Simulation summary

| Compound | Theory | Remark | Work function [eV] |
|---|---|---|---|
| Cu(111) surface alloy with 25 at.% Mo in the outermost layer | RPBE | the added element's arrangement is assumed | 4.49 |